Formula, Space group, System, Method, Remark, Electron effective mass m* [m_0], experimental value
Zn2TeSe, I-42d, -, r²SCAN, -, 0.12, -
Ba₂GaNbO₆, "Fm3̄m, cubic", -, HSE, doubtful, 1.59, -
InVO₄, "Cmcm, orthorhombic", -, MVS, -, 2.77, -
NbSeSH, "R3m, rhombohedral", "superlattice, 1/1 stacking", rVV10, -, 0.73, -
InHS, P-1, -, LDA, -, 0.27, -
Sn₂Ge₂SSe₃, "Pm, monoclinic", "superlattice, 2/2 stacking", r2SCAN+rVV10, -, 0.38, -
Mg₃Cd₃Se₂Te₄, "Cm, monoclinic", -, r²SCAN, -, 0.15, -
zinc-blende ZnSe, F-43m, -, r²SCAN, -, 0.12, electron mass = 0.14 m_e (zincblende)
Ti₂Fe₂Ir₂AlGa, "P4̄m2, tetragonal", "superlattice, 1/1 stacking", r²SCAN, doubtful, 0.55, -
2H-CuAlO₂, -, -, HSE, -, 0.68, -
MgCN₂, "R3̄m, rhombohedral", -, GGA-PBEsol, -, 0.95, -
Gd₂VAsO₈, "Pmma, orthorhombic", "superlattice, 2/2 stacking", HISS, doubtful, 2.56, -
hexagonal La2O3, P-3m1, -, GGA-PBEsol, doubtful, 1.35, -
Cs2BiSbTe4, Pm, 1 + 1 superlattice, r²SCAN, -, 0.17, -
YLuNb2O8, C2, 1 + 1 superlattice, MGGAC, doubtful, 1.68, -
MgZnS₂, "P3m1, trigonal", "superlattice, 3/3 stacking", mTASK, -, 0.33, -
RbKAgP, "Ama2, orthorhombic", -, HSE, -, 0.47, -
Cs₂BaSrSb₂, "Pmma, orthorhombic", "superlattice, 2/2 stacking", GGA-PBEsol, -, 0.24, -
Na2Sr2ZnHgBi2, P-4m2, 2 + 2 superlattice, HSE, -, 0.18, -
Mg3ZnSe4, P-43m, -, vdW-DF2, -, 0.16, -
Rb2Pt3Se2S2, Cmmm, 2 + 2 superlattice, optB88-vdW, -, 0.78, -
LiTlCl4, C2/m, -, rev-vdW-DF2, -, 0.48, -
Pb₃SnS₂Te₂, "Cm, monoclinic", -, GGA-PBEsol, -, 0.13, -
K₂ZrTiO₆, "P2/m, monoclinic", "superlattice, 2/2 stacking", r²SCAN, -, 1.69, -
MoWO6, P3, 1 + 1 superlattice, LDA, -, 1.07, -
RbBrF, I4/mmm, -, r²SCAN, -, 1.26, -
TlKCdO₂, "I4mm, tetragonal", -, r²SCAN, doubtful, 1.87, -
Ba₃SrCa₄Sn₂Si₂, "Pm, monoclinic", "superlattice, 1/1 stacking", r²SCAN, -, 0.26, -
TiGeO4, I41/a, -, MS2, doubtful, 3.19, -
cubic KTaO₃, -, -, SCAN, -, 0.41, "electron mass = 0.8 m_e (perovskite, density-of-states, Seebeck coefficient)"
SiGeS₄, "P2₁, monoclinic", -, vdW-DF-C09, -, 1.23, -
Rb₂CuAuC₄, "P4/mmm, tetragonal", "superlattice, 1/1 stacking", GGA-PBEsol, -, 0.43, -